DFT results

compound  space group  system  theory  remark  result
Cu3Ni  Pm-3m  (111) surface, 6.1 Å film  PBEsol  -  work function 5.06 eV
ordered In0.2Ga0.4Al0.4As  R3m  Ge incorporated on the As sublattice (Ge_{As}) (next to 4 Al), 20% Ge  PBEsol  -  lattice constant a 4.058 Å; lattice constant c 50.90 Å; mean distance from the doped site to its 4 nearest neighbours 2.524 Å; change in volume per atom 1.009 %
VCoSi  F-43m  neutral vanadium antisite on the Co site, 24-atom cell, from the pure elements  WC  doubtful: it includes the strain energy of another functional's geometry  formation energy 4.17 eV
NiAs-type SnCu  -  neutral O at an interstitial site (O_{i}), 32-atom cell  r2SCAN  -  density of states within about 0.4 eV of the Fermi level 0.291 states/eV per atom